| Formula | Space group | System | Functional | Result |
|---|---|---|---|---|
| half-Heusler PtScSb | - | point defect Ca(Sc), 1-in-16 replacement | PBEsol | calculated widest gap near the Fermi level 0.671 eV; calculated gap between filled and empty levels 0.000 eV |
| Sr3CdF8 | Pm-3m | Ca substituting for Cd, 1 in 4 | AM05 | calculated widest gap near the Fermi level 5.210 eV; calculated gap between filled and empty levels 5.210 eV |
| hexagonal YSeH | P6̄m2 | neutral point defect v(Se), 24-site supercell | HSE06 | calculated widest gap near the Fermi level 1.037 eV; calculated gap between filled and empty levels 0.992 eV |
| Al₄TeSeS₂ | - | freestanding sheet | LAK | calculated widest gap near the Fermi level 2.085 eV; calculated gap between filled and empty levels 2.085 eV |
| Hf2GeSiO8 | I-4 | Ta substituting for Hf (site 1 of 2), 1 in 4 | LAK | calculated widest gap near the Fermi level 3.473 eV; calculated gap between filled and empty levels 1.343 eV |
| orthorhombic ordered Sn₀.₅Si₀.₅O₂ | Cmmm | +1.5% biaxial strain in the (010) plane, {110} in the parent tetragonal cell | HSE06@PBE | calculated widest gap near the Fermi level 3.626 eV; calculated gap between filled and empty levels 3.626 eV |
| InGa4AlN6 | Cm | O substituting for N (site 3 of 4), 1 in 18 | RPBE | calculated widest gap near the Fermi level 1.405 eV; calculated gap between filled and empty levels 0.000 eV |
| Mg2ZnO3 | P-6m2 | Cu substituting for Zn, 1 in 6 | HSE06 | calculated widest gap near the Fermi level 3.334 eV; calculated gap between filled and empty levels 3.334 eV; net spin moment of the cell 1 μB; largest spin moment on one atom 0.726 μB |
| tetragonal HfGe₅N₈ | I4̄ | - | HSE06 | calculated widest gap near the Fermi level 2.881 eV; calculated gap between filled and empty levels 2.881 eV |
| monoclinic ordered Sc₀.₆In₀.₄N | C2/m | point defect C(N) (site 1 of 3), doped with 20% carbon | PBE | calculated widest gap near the Fermi level 0.842 eV; calculated gap between filled and empty levels 0.000 eV |
| NaOH | Pbcm | Li substituting for Na, 1 in 8 | revPBE | calculated widest gap near the Fermi level 3.807 eV; calculated gap between filled and empty levels 3.807 eV |
| Ge11Si | P3m1 | neutral Si-on-Ge antisite (site 8 of 11), 48-atom cell | PBE0 | calculated widest gap near the Fermi level 0.916 eV; calculated gap between filled and empty levels 0.916 eV |